## the reaction Ni(CO)2* → Ni(CO)* + CO* on Si-terminated NiSi2(111) precovered with 15.6 Ni per nm², 1.15 nm² cell
optB88-vdW//rev-vdW-DF2 results
remark: this method puts whole depositions too far uphill
reaction energy for separately adsorbed reactants and products: 0.17 eV

## adsorbed SiH4 reacting with adsorbed Br to give adsorbed SiH3 plus adsorbed HBr on the Si-terminated (110) surface of Mo3Si precovered with 7.4 Br per nm², simulation cell of 1.35 nm² in the surface plane
harmonic transition-state theory on RPBE//rev-vdW-DF2 results
remark: the barrier may be too high, as the path starts above the reactants' lowest state; the layer rearranges into a higher form than its reference, and a lower one may exist; only an estimate, as no saddle converged
log10 of the forward rate coefficient in s⁻¹ per surface site at 200 °C, for unit coverages of the reactants: -32.4
log10 of the forward rate coefficient in s⁻¹ per surface site at 300 °C, for unit coverages of the reactants: -24.9
log10 of the forward rate coefficient in s⁻¹ per surface site at 400 °C, for unit coverages of the reactants: -19.6

## α-alumina (space group R-3c), oxygen–hafnium complex (O_{i}–Hf_{Al}), charge 0, spin 1/2, about C1 symmetry, nucleus: Al with 6 O at 1.83 to 2.03 Å, 1.91 Å from the atom with the most spin
hybrid DFT (HSE06) results
remark: this charge is never the stable one; the isotropic part lacks core polarization
²⁷Al isotropic hyperfine coupling constant: -11.9 MHz
²⁷Al dipolar hyperfine coupling b (A∥ = a_iso + 2b): 0.86 MHz

## second transition state in the aqueous oxidation of the Si-Ge bond of Si(OH)2-Ge on an edge of a ten-atom cage cut from silicon and capped with H, as on a (100) face, with Si elsewhere (a cluster model of SiGe) by peracetic acid, 3 further explicit waters, etchant at 1 mol/L, multistep oxidation; at this point: Ge-O forms, Si-Ge breaks and O-O breaks
B3LYP-D4/C-PCM results
Si–Ge distance to the leaving group: 2.489 angstrom
imaginary frequency magnitude: 272 1/cm

## a-In-Ga-O (cation ratio In:Ga = 1:5), O atom (bonded to 3 Ga; 3.11 Å from the defect) at interstitial H (charge -1; as a hydroxyl; nearest metals Ga at 2.3 Å, Ga at 2.6 Å, In at 2.7 Å, Ga at 2.8 Å and Ga at 3.1 Å)
DFT (r2SCAN) results
remark: such values missed their lab check; a learned potential made the glass; metals trap two of the electrons, and in HSE06 such forms are almost never as stable as charge +1
nuclear quadrupole coupling constant C_Q of ¹⁷O: -5.56 MHz
η (EFG): 0.81

## tetragonal (P42/nmc) phase of ZrO2 doped with Nd on 6.25% of cation sites, with 1.56% of the O sites vacant for charge compensation, epitaxially strained to the (111) plane of the polar phase at -2% biaxial strain, in its own lowest-energy orientation, single Zr30Nd2O63 SQS
r2SCAN+rVV10 results
remark: the tetragonal cell is distorted, and is tetragonal only on average
ρ: 6.203 g/cm3
effective IR-active phonon frequency: 206 1/cm

## amorphous phase of Rh50Ti50, static configuration from a melt quench
r2SCAN + Kubo-Greenwood on PBEsol geometries results
remark: this method missed its lab check on glasses; a learned potential made the glass
residual electrical resistivity ρ_res: 193 μΩ-cm

## H loss from cyclo[CH2CH2CHCHCH2CHCHCH]* to the surface, giving cyclo[CCH2CH2CHCHCHCH2CH]* + H*, on Ir(100)
rev-vdW-DF2 results
TS C···H distance (bond cleavage): 1.56 angstrom
ν_imag of the transition state (magnitude, slab frozen): 818 1/cm
q_ads(TS), net Bader charge: -0.29 e
ZPE(TS) − ZPE(reactant state): -0.22 eV